First-principles data

The band of the umbrella of CH3 bonded to Si (3 modes per cell) at the reacting site after the step O-H* + SiMe3(NMe2) → O-SiMe3* + HNMe2 on α-quartz SiO2(10-10) with a vicinal silanol density of 7.6 nm⁻² (1.3 nm² cell) was studied in rev-vdW-DF2 (remark: such values missed their lab check in r2SCAN+rVV10; the product may have lower forms), where its harmonic wavenumber (intensity-weighted mean) equals 1242 cm-1. Interstitial Rh in monoclinic hafnium(IV) oxide (charge +2, spin 1/2, about Ci symmetry, nucleus: Hf with 7 O at 2.04 to 2.25 Å and 1 Rh at 2.57 Å, 2.57 Å from the atom with the most spin, mean of 2 alike) was studied in HSE06 (remark: hardly checked against measurements for such a metal; the isotropic part lacks core polarization), where its isotropic ¹⁷⁷Hf hyperfine coupling a equals -2.57 MHz and its axial ¹⁷⁷Hf hyperfine coupling b (A∥ = a + 2b) equals 0.48 MHz.